First-principles data

Within ωB97M-V/SMD//B3LYP-D4, the aqueous cleavage of the Si-O bond of SiF3-OSi(OH)F2 (a cluster model of SiO2) by HF2⁻ (3 further explicit waters, etchant at 1 mol/L, associative path) (remark: this method missed its lab check) is found to have a Gibbs energy of the product complex relative to the separated reactants (25 °C) of -67.0 kJ/mol.

Within r²SCAN, a Ge dangling bond (backed by two Ge and one O) with added OH near the interface of SiO2 on Ge(001) (0.6 Å into the Ge from interface 1) (remark: one site in one model; the site was built around H, so may be tight; a lower structure may be missing; not checked against measurements) is found to have a passivation reaction energy (negative if exothermic) exchanging atoms with O2 molecules and H2 molecules (Fermi level at mid-gap of Ge) of -3.23 eV and a passivation reaction energy (negative if exothermic) from H2O, releasing 1/2 H2 (Fermi level at mid-gap of Ge) of -0.74 eV.

wurtzite-type AlN containing Ge at 12.5% of cation sites and charge-balancing cation vacancies at 4.17% of cation sites (fully relaxed, single Al40Ge6N48 SQS, single domain) was studied in DFT-LDA (remark: the same calculation in r2SCAN+rVV10 missed its lab check), where its piezoelectric constant d33 equals 6.2 pm/V, its piezoelectric constant d31 equals -2.5 pm/V, its piezoelectric constant d15 equals -3.5 pm/V and its piezoelectric constant d33,f of a clamped film (along c) equals 4.72 pm/V.

Within HSE, Ge incorporated on the Zr sublattice (Ge_Zr) in m-zirconium dioxide (charge +1, spin 1/2, about C1 symmetry, nucleus: Zr with 7 O at 2.03 to 2.22 Å, 2.21 Å from the atom with the most spin) (remark: the isotropic part is numerically unsure by about 3 MHz; the isotropic part lacks core polarization) is found to have a principal ⁹¹Zr hyperfine value (smallest in size) of 8.47 MHz, a principal ⁹¹Zr hyperfine value (middle in size) of 9.66 MHz and a principal ⁹¹Zr hyperfine value (largest in size) of 10.6 MHz.

solid W(C7H7O2)(allyl)(CO)2 (C7H7O2 has SMILES COC([O-])=C1C=CC=C1) (molecular crystal, C2/c symmetry, primitive-cell Z = 4, hypothetical structure with the Mo analogue as template) was studied in r²SCAN+rVV10//rev-vdW-DF2 (remark: the same calculation in rev-vdW-DF2 missed its lab check on differences between like compounds), where its static sublimation energy (no vibrations) equals 131.9 kJ/mol and its sublimation enthalpy at 298 K (estimated as the static energy minus 2RT) equals 126.9 kJ/mol.

the reaction 4 Zn(C2H5)2(g) + 2 MoOCl3(g) → Mo(s) + MoO2Cl2(g) + 4 Zn(C2H5)Cl(g) + 4 C2H4(g) + 2 H2(g) was studied in ωB97M-V with measured sublimation enthalpies (remark: this method missed its lab check), where its reaction enthalpy at 298 K equals -1.67 eV.

Within PBEsol on r²SCAN geometries, solute Ag atoms in TaC (tantalum carbide) [Fm-3m] (Δμi ≤ 0 and vacancy E_f ≥ 0 as the only bounds on the rich limits, no limits from other compounds) (remark: the same calculation in r2SCAN missed its lab check) is found to have an equilibrium activation energy of diffusion by Ta vacancies, from its most stable site (Ta-rich) of 7.89 eV, an equilibrium activation energy of diffusion by C vacancies, from its most stable site (Ta-rich) of 3.57 eV, an equilibrium activation energy of diffusion by Ta vacancies, from its most stable site (C-rich) of 7.46 eV and an equilibrium activation energy of diffusion by C vacancies, from its most stable site (C-rich) of 4.86 eV.

Within GGA-PBEsol, the step edge parallel to [011] between (100) terraces of TiN (titanium nitride) [Fm-3m] (1 ML step without reconstruction, from vicinal (3 -1 1) (w_terrace = 4.5 Å), 2nd most stable step-edge termination at mid-range μ in PBEsol, CN_min = 3 (Ti), ΔN_N = −0.5 per period referenced to bulk and terraces) (remark: the same calculation in r2SCAN+rVV10 missed its lab check) is found to have a step formation energy per period (chemical potentials midway between the pure elements' limits) of 1464 meV, a step formation energy per length (chemical potentials midway between the pure elements' limits) of 491.6 meV/Å, a step formation energy per period (Ti-rich, at pure Ti's chemical potential) of 492 meV and a step formation energy per period (N-rich, at pure N's chemical potential) of 2436 meV.

Ru(PF2)2(PF3)* dissociation into Ru(PF2)(PF3)* and PF2* on Ru(0001) was studied in harmonic transition-state theory on RPBE//rev-vdW-DF2, where its log10 of the backward rate constant in s⁻¹ (300 °C, per site at unit coverages) equals 9.0.

Within rev-vdW-DF2//r²SCAN+rVV10, the reaction Ru(EtCp)2 → C14H17Ru* + H* (by C-H scission; Ru(EtCp)2 = bis(ethylcyclopentadienyl)ruthenium) at a full inhibitor layer of ethanol (bound by EtOH → C2H5O* + ½ H2; 6.7 per nm²), less one molecule per cell, on bare W(110) (1.48 nm² cell) (remark: not checked against measurements; the reference layer relaxed to a lower form) is found to have a transition-state energy (relative to the separated reactants) of 1.12 eV, an activation barrier (from the adsorbed state) of 1.62 eV, a shift of the transition-state energy by the inhibitor (inhibited less uninhibited surface, each at its best site) of 4.57 eV and a reaction energy (from the separated reactants to the adsorbed products) of 0.49 eV.

Within HSE06 on r²SCAN geometries, a Ga atom (bonded to 4 O at 1.83 to 1.86 Å) (the higher in coupling of 2 such) in low-density amorphous structure of InGaZnO4 at 5.53 grams per cubic centimetre (melt-quench model no. 4, without defects) (remark: such values missed their lab check; a learned potential made the glass) is found to have a quadrupole coupling C_Q of ⁷¹Ga of 18.7 MHz.

Within B2GP-PLYP-D3(BJ)//ωB97X-D3(BJ), gaseous MoBr4⁻ (quartet, anion of: molybdenum tetrabromide) (remark: the doublet is spin-contaminated, so the true gap may differ much) is found to have an electronic energy of the doublet relative to the quartet of 0.47 eV.

B incorporated on the Sb sublattice (B_Sb) in rhombohedral antimony(III) telluride (using elemental reference phases for the atomic chemical potentials) was studied in r²SCAN+rVV10 with HSE06 band edges (remark: an unsure finite-size correction; not checked against measurements), where its formation energy with Fermi level in mid gap equals 1.88 eV and its most stable charge with Fermi level in mid gap equals 0.00 e.

Within B3LYP-D4/C-PCM, aqueous hydrolysis of the silicon–nitrogen bond by H2O in silicon nitride modeled as the Si(NHSiH3)2(OH)-NHSiH3 cluster (microsolvated by 3 additional waters, in pure water, direct adduct-free channel) (remark: this method missed its lab check; ωB97M-V's Si-N barriers are far below those from measured etch rates) is found to have a Gibbs energy rise at 25 °C (between the two points that set ωB97M-V's barrier) of 102.9 kJ/mol.

Within B2GP-PLYP-D3(BJ)//ωB97X-D3(BJ), the gas-phase dissociative electron attachment e⁻ + CoHCl2 → CoHCl + Cl⁻ (remark: not checked against measurements; spin-contaminated) is found to have a thermochemical threshold energy at 0 K of -1.15 eV.

Within r²SCAN-D4//ωB97X-D3(BJ), dissociative ionization of gaseous Ir(N2) by electron impact yielding Ir⁺ + N2 + 2 e⁻ (remark: not checked against measurements; a ground state's spin is unsure) is found to have a thermochemical threshold energy at 0 K of 10.16 eV.

Sulfur on the silver sublattice at the γus configuration for (111) slip by 1/6[11-2] in Ag (silver) [Fm-3m] was studied in r²SCAN, where its Bader charge of S (on the site nearest the fault plane) equals -0.69 e, its distance from S to its nearest atom (on the site nearest the fault plane) equals 2.805 Å, its Bader charge of S (far from the fault) equals -0.68 e, its distance from S to its nearest atom (far from the fault) equals 2.919 Å and its relaxation volume (far from the fault) equals 1.6 Å³.

A Ga vacancy (V_Ga) in wurtzite gallium nitride (total magnetization (μB): 1 for q = -2, 0 for q = -3) was studied in HSE (remark: such values missed their lab check), where its relaxation energy (charge -2, from the geometry of charge -3) equals 0.55 eV, its Huang Rhys factor (charge -2, from the geometry of charge -3) equals 13, its effective phonon energy (charge -2, along the -2/-3 configuration coordinate) equals 37 meV, its relaxation energy (charge -3, from the geometry of charge -2) equals 0.65 eV, its Huang Rhys factor (charge -3, from the geometry of charge -2) equals 14 and its effective phonon energy (charge -3, along the -2/-3 configuration coordinate) equals 41 meV.

Within HSE06-D3(BJ)//r²SCAN+rVV10, the reaction Mo(C6H6)2 → Mo(C6H6)* + C6H6 on OH-terminated amorphous HfO2 (6.7 OH nm⁻²) (1.19 nm² surface unit cell) (remark: r2SCAN+rVV10 missed its lab check on barriers; a lower path may exist; one patch of a glass that a learned potential made; the saddle covers only part of the step; the saddle may be that of another motion) is found to have an activation barrier (from the adsorbed state) of 1.82 eV.

the reaction Ir(CH2CHCH2)2* + H* → Ir(CH2CHCH2)* + CH3CHCH2* on the Ir(111) surface was studied in rev-vdW-DF2 (remark: this method missed its lab check; the barrier may be far too high, as the path may not begin at the reactant's lowest pose), where its activation barrier from the separately adsorbed reactants equals 1.20 eV.

the elementary step Al(CH3)3I* + * → Al(CH3)3* + I* on Al3Ta(110) with Al termination was studied in rev-vdW-DF2 (remark: this method missed its lab check; only an estimate, as no saddle converged), where its activation barrier from the adsorbed reactant equals 0.23 eV.

Within a collision-limit estimate on ωB97M-V//PBE0-D3(BJ), the gas-phase reaction [GaH2(OMe)]2 → 2 GaH2(OMe) (remark: not checked against measurements) is found to have a log10 of an upper bound on the high-pressure rate constant in s⁻¹ (200 °C) of -1.3, a log10 of an upper bound on the high-pressure rate constant in s⁻¹ (300 °C) of 2.3 and a log10 of an upper bound on the high-pressure rate constant in s⁻¹ (400 °C) of 4.8.

Within r²SCAN+rVV10//rev-vdW-DF2, H loss from cyclo[CH(SiH3)CHCHCHCH]* to the surface, giving cyclo[CH(SiH2)CHCHCHCH]* + H*, on Ni/Si-terminated NiSi(111) (remark: not checked against measurements) is found to have a reaction energy (each species adsorbed separately) of -1.06 eV.

an isolated system of one neutral neon atom and one neutral chlorine atom (most stable electronic state found, plus sign indicates excess positive charge on the Cl side) was studied in scalar-relativistic r²SCAN, where its dipole moment (0.4 Å apart) equals 0.17 D, its dipole moment (0.45 Å apart) equals -0.34 D, its dipole moment (0.5 Å apart) equals -0.30 D, its dipole moment (0.6 Å apart) equals -1.15 D, its dipole moment (0.7 Å apart) equals -1.83 D and its dipole moment (0.8 Å apart) equals -1.97 D.